{"compound": "bare Ir(111)", "system": "Cl atom (bonded to Nb, and to Ir of the surface; one of 4 alike) of intact adsorbed NbCl5, coverage 0.98 per nm²", "method": "PBEsol ΔSCF on r2SCAN+rVV10 geometries", "remark": "its lab check passed, but had no case like this", "Cl 2p3/2 binding energy (referenced to the Fermi level, calibrated to one measured line) [eV]": 198.24}
{"compound": "bare monoclinic ZrO2(-111)", "system": "Cl atom (in Cl3Si; bonded to Si, and to Zr of the surface; Cl-Si 2.26 Å, Cl-surface Zr 2.66 Å) of the adsorbed product of the step SiCl3* → SiCl2* + Cl* (earlier: Si2Cl6 dissociates at its bond to SiCl3; SiCl3 = trichlorosilyl), coverage 0.75 per nm²", "method": "HSE06 ΔSCF on r2SCAN+rVV10 geometries", "remark": "its lab check passed, but had no case like this; the product may have lower forms", "Cl 2p3/2 BE (vs. E_vac of the adsorbate-free surface, one-point calibration to experiment) [eV]": 204.11}
{"compound": "amorphous Al2O3 with 7.2 F atoms/nm²", "system": "Cl atom (bonded to Cl) of intact adsorbed Cl2, surface coverage 0.90 nm⁻²", "method": "PBEsol ΔSCF on r2SCAN+rVV10 geometries", "remark": "its lab check passed, but had no case like this; one small patch, and a learned potential made the glass; the surface is metastable, as it has a lower form; less sure, as electrons probably drifted into a level that the hole pulls down", "Cl 2p3/2 BE (vs. E_vac of the adsorbate-free surface, one-point calibration to experiment) [eV]": 207.11}
{"compound": "a-Al2O3 on a-InGaZnO4", "system": "added Cl atom (bonded to 1 Ga at 2.41 Å and 1 Zn at 2.46 Å with an angle of 142°; 0.6 Å into the amorphous InGaZnO4 from the interface) at an O vacancy with added 2 Cl (charge 0; 0.9 Å into the amorphous InGaZnO4 from the interface) in a stack", "method": "HSE06 ΔSCF", "remark": "atoms' shifts narrowly missed their lab check; one small model of the interface; includes a wider rearrangement of the stack", "Cl 2p3/2 photoelectron binding energy E_b (from the a-InGaZnO4 valence-band top, scale anchored to one experimental line) [eV]": 196.04}
{"compound": "zinc-blende ZnS(110), with one H2S for each top Zn, a third of them split into SH and H", "system": "Cl atom (bonded to Zn of the surface; accepting 2 H bonds from S) of reacted HCl (split into Cl (on Zn) and H (on S)), coverage 0.82 per nm²", "method": "r2SCAN ΔSCF on r2SCAN+rVV10 geometries", "remark": "its lab check passed, but had no case like this; the surface is metastable, as it has a lower form; other products may be lower", "Cl 2p3/2 BE (vs. E_vac of the adsorbate-free surface, one-point calibration to experiment) [eV]": 202.85}
{"compound": "bare Si0.5Ge0.5(100), with buckled dimers (p(2×2))", "system": "Cl atom (bonded to Mo, and to Si of the surface) of intact adsorbed MoO2Cl2, coverage 0.82 per nm²", "method": "PBEsol ΔSCF on r2SCAN+rVV10 geometries", "remark": "its lab check passed, but had no case like this; one random arrangement of the alloy; at best metastable, as a reacted form is lower; less sure, as electrons probably drifted into a level that the hole pulls down", "Cl 2p3/2 BE (vs. E_vac of the adsorbate-free surface, one-point calibration to experiment) [eV]": 204.44}
{"compound": "bare CoSi2(111), ending in a Si-Co-Si trilayer", "system": "Cl atom (bonded to P; one of 3 alike) of intact adsorbed PCl3, coverage 0.91 per nm²", "method": "RPBE ΔSCF on r2SCAN+rVV10 geometries", "remark": "its lab check passed, but had no case like this; at best metastable, as a reacted form is lower", "Cl 2p3/2 binding energy (referenced to the Fermi level, calibrated to one measured line) [eV]": 199.00}
{"compound": "bare Pt(111) surface", "system": "Cl atom (bonded to 3 Pt of the surface) of adsorbed atomic Cl, surface coverage 0.94 nm⁻²", "method": "r2SCAN ΔSCF on r2SCAN+rVV10 geometries", "Cl 2p3/2 binding energy (referenced to the Fermi level, calibrated to one measured line) [eV]": 198.48}
{"compound": "bare monoclinic HfO2(001)", "system": "Cl atom (bonded to Si, and to Hf of the surface) of intact adsorbed Si2Cl6, coverage 0.95 per nm²", "method": "HSE06 ΔSCF on r2SCAN+rVV10 geometries", "remark": "its lab check passed, but had no case like this; the surface is metastable, as it has a lower form; at best metastable, as a reacted form is lower", "Cl 2p3/2 BE (vs. E_vac of the adsorbate-free surface, one-point calibration to experiment) [eV]": 205.22}
{"compound": "α-cristobalite SiO2(101) with OSiMe3 and OH coverages of 2.4 and 2.4 nm⁻²", "system": "Cl atom (bonded to Nb; Cl-Nb 2.32 Å; one of 4 alike) of intact adsorbed NbCl5, surface coverage 0.61 nm⁻²", "method": "PBEsol ΔSCF on r2SCAN+rVV10 geometries", "remark": "its lab check passed, but had no case like this; one of several forms of this termination", "Cl 2p3/2 BE (vs. E_vac of the adsorbate-free surface, one-point calibration to experiment) [eV]": 203.82}
{"compound": "GaN(10-10), with one F on each top Ga and one H on each top N", "system": "Cl atom (in Cl4Hf; bonded to Hf; accepting an H bond from N; one of 3 alike) of reacted HfCl4 (turned into Cl4FHf (with F from the slab, on F and Ga)), surface coverage 1.01 nm⁻²", "method": "PBEsol ΔSCF on r2SCAN+rVV10 geometries", "remark": "its lab check passed, but had no case like this; other products may be lower", "Cl 2p3/2 BE (vs. E_vac of the adsorbate-free surface, one-point calibration to experiment) [eV]": 204.25}
{"compound": "hexagonal La2O3(0001) hydroxylated to 10.0 OH groups/nm²", "system": "Cl atom (bonded to 3 La of the surface; accepting an H bond from O) of reacted SiHCl3 (split into Cl2HSi (on O) and Cl (on La)), surface coverage 0.83 nm⁻²", "method": "r2SCAN ΔSCF on r2SCAN+rVV10 geometries", "remark": "its lab check passed, but had no case like this; one of several forms of this termination; the surface is metastable, as it has a lower form; other products may be lower; a little less sure, as it converged slowly", "Cl 2p3/2 BE (vs. E_vac of the adsorbate-free surface, one-point calibration to experiment) [eV]": 201.67}
{"compound": "clean Ge(100)-p(2×2) surface with asymmetric dimers", "system": "Cl atom (in Cl5Si2; bonded to Si; Cl-Si 2.08 Å) of reacted Si2Cl6 (split into Cl5Si2 (on Ge) and Cl (on Ge)), surface coverage 0.78 nm⁻²", "method": "PBEsol ΔSCF on r2SCAN+rVV10 geometries", "remark": "its lab check passed, but had no case like this; other products may be lower", "Cl 2p3/2 BE (vs. E_vac of the adsorbate-free surface, one-point calibration to experiment) [eV]": 204.79}
{"compound": "clean (101) face of TiO2 in the anatase structure", "system": "Cl atom (in Cl2HSi; bonded to Si, and to Ti of the surface; one of 2 alike) of reacted SiHCl3 (split into Cl2HSi (on O and Ti) and Cl (on Ti)), surface coverage 0.86 nm⁻²", "method": "HSE06 ΔSCF on r2SCAN+rVV10 geometries", "remark": "its lab check passed, but had no case like this; other products may be lower", "Cl 2p3/2 BE (vs. E_vac of the adsorbate-free surface, one-point calibration to experiment) [eV]": 205.59}
{"compound": "bare θ-TaN(0001), ending in Ta", "system": "Cl atom (in Cl2Mo; bonded to Mo) of reacted MoCl5 (split into Cl2Mo (on Ta) and 3 × Cl (on Ta)), surface coverage 1.12 nm⁻²", "method": "PBEsol ΔSCF on r2SCAN+rVV10 geometries", "remark": "its lab check passed, but had no case like this; the surface is metastable, as it has a lower form; other products may be lower", "Cl 2p3/2 binding energy (referenced to the Fermi level, calibrated to one measured line) [eV]": 198.00}
{"compound": "TiN(001)/a-HfO2/a-SiO2/TiN(001) with 1.7 nm⁻² of excess O", "system": "added Cl atom (bonded to 2 Hf at 2.35 to 2.51 Å and 1 Ti at 2.69 Å; 2.4 Å into the amorphous HfO2 from the electrode's outer plane) at Cl on O's site (2.4 Å into the amorphous HfO2 from the electrode's outer plane) in a stack", "method": "LAK ΔSCF on r2SCAN geometries", "remark": "atoms' shifts narrowly missed their lab check; one small model of the interface; the stack has a lower, rebuilt form; includes a wider rearrangement of the stack; the oxide's binding energies are probably too high", "Cl 2p3/2 BE (vs. E_F, calibrated to one measured line) [eV]": 200.76}
{"compound": "pristine (010) facet of β-phase Ga2O3", "system": "Cl atom (in Cl2Si; bonded to Si; one of 2 alike) of reacted SiCl4 (split into Cl2Si (on O) and 2 × Cl (on Ga)), surface coverage 0.73 nm⁻²", "method": "r2SCAN ΔSCF on r2SCAN+rVV10 geometries", "remark": "its lab check passed, but had no case like this; the surface is metastable, as it has a lower form; other products may be lower", "Cl 2p3/2 BE (vs. E_vac of the adsorbate-free surface, one-point calibration to experiment) [eV]": 205.61}